r2SCAN+U gives RbCaCeCl6 [P-31c] a calculated least direct gap of 2.16 eV.
r2SCAN gives TaAlBa2O6 [R-3m] a r2SCAN gap without the coupling of 3.83 eV.
r2SCAN predicts that the 193Ir Mössbauer effect in Al2IrLa [Cmcm] has an isomer shift against Ir metal (Ir) of 1.23 mm/s.
r2SCAN predicts that Y5CSe4 [I4/m] (remark: metallic, and in good metals electrons carry most of the heat) has a bulk over shear modulus of 1.64, a longitudinal sound speed of 5.13 km/s, a transverse sound speed of 2.97 km/s, a mean sound speed of 3.30 km/s, a Debye temperature of 347 K and a minimum lattice thermal conductivity of 0.77 W/(m K).